DFT results

rev-vdW-DF2 with HSE06 band edges run on ordered Ga0.5Al0.5Sb (P-4m2), germanium at the antimony position (Ge_{Sb}), ordered compound, μi set to the pure elements (remark: not checked against measurements) finished: defect formation energy at mid-gap = 0.31 eV, preferred defect charge q with the electron chemical potential at mid-gap = -1 e
HSE run on cubic SrTiO3 (Pm-3m), Ce on Ti's site, with the pure elements as reservoirs (remark: a hybrid suits this metal reservoir poorly; not checked against measurements) finished: defect formation energy at mid-gap = 1.11 eV, preferred defect charge q with the electron chemical potential at mid-gap = 0.00 e, energy of formation for net charge +2 with the electron chemical potential at the VBM = -0.12 eV, energy of formation for net charge 0 with the electron chemical potential at the VBM = 1.11 eV